DFT results

monoclinic KLiFeO(PO$_4$) (space group P2$_1$) by r2SCAN -> density 2.78 g cm⁻³, decomposition energy (negative if stable) 60 meV per atom, E$_{coh}$ per atom 4.97 eV/atom
tetragonal KLiCdTe$_2$ (space group I$\bar{4}$m2) by r2SCAN+rVV10 -> net magnetic moment μ 0.00 μ_B/atom
TlYZr2S6 (space group P63/mcm) by HSE06 -> theoretical E$_g$ (direct) 2.54 eV
monoclinic Na$_2$CaTiO$_4$ (space group P2$_1$/m) by r2SCAN+U -> density 2.52 g cm⁻³, decomposition energy (negative if stable) 132 meV per atom
orthorhombic ZnMnO$_2$ (space group Pna2$_1$) by a study of an altermagnet's splitting in HSE06 (with r2SCAN+U's k-mesh correction) (remark: from a coarse k-mesh) -> HSE06-calculated average altermagnetic (AM) splitting of opposite-spin bands 0.014 eV
cubic Tm$_8$Rh$_3$Ir$_5$ (space group Pm$\bar{3}$m) by r2SCAN -> V/N 18.9 Å3/atom
NaDyS2 (space group R-3m) by r2SCAN (remark: 4f moments left out) -> net magnetic moment μ 0.00 μ_B/atom
tetragonal ordered MnNiSb$_{0.5}$As$_{0.5}$ (space group I$\bar{4}$2d) by r2SCAN -> V/N 15.9 Å3/atom
U2Cr2C3 (space group C2/m) by r2SCAN (remark: the magnetic order is undecided) -> largest atomic magnetic moment 0.46 Bohr magnetons, magnetic polarization J 0.00 T, magnitude of the spin polarisation of the Fermi-level density of states 0.0 %, lowest energy among non-FM spin configurations, referenced to FM -3 meV per magnetic atom
SmPt2Si2 (samarium platinum silicide) (space group I4/mmm) by PBE -> density 11.18 g cm⁻³, decomposition energy (negative if stable) 73 meV per atom, DOS at the Fermi level 0.56 per eV per atom
hexagonal K$_2$ZrSi$_3$O$_9$ (space group P6$_3$/m) by r2SCAN -> formation energy -3.06 eV/atom; vs observed: formation enthalpy = -4569.9 kJ/mol (wadeite, 298 K, drop-solution calorimetry)
monoclinic Ni$_2$RhTe$_2$ (space group P2$_1$/m) by PBE -> net magnetic moment μ 0.00 μ_B/atom